DFT results

Within EAM (force field), PdCo in P-3m1 is found to have a volume of 13.2 Å³ per atom.